Computed values

With DFT (r2SCAN), we obtain for a Zn atom (bonded to 5 O; 2.62 Å from the defect) at interstitial H (charge -1; as H on metal; nearest metals Zn at 1.6 Å, Zn at 2.0 Å, Zn at 2.6 Å, Ga at 3.1 Å and Ga at 3.2 Å) in low-density a-InGaZnO4 (ρ = 5.53 g/cm³) (remark: such values missed their lab check; a learned potential made the glass; usually not the lowest form at this charge) a ⁶⁷Zn C_Q of -25.4 MHz and an EFG asymmetry parameter η of 0.51.